DFT results

A neutral Cu-on-Si antisite (4-fold site) in Ca2Pt4CuSi3 (space group P-4m2) (30-atom cell) was studied in DFT-r2SCAN, where its average nearest-neighbor outward relaxation at the defect site equals 0.127 Å and its maximum host-atom displacement equals 0.172 Å.
Within DFT-r2SCAN, a neutral vacancy on the palladium sublattice in Ba8Pd3Cu (space group R-3m) (24-atom cell) is found to have an average nearest-neighbor outward relaxation at the defect site of 0.104 Å and a maximum host-atom displacement of 0.114 Å.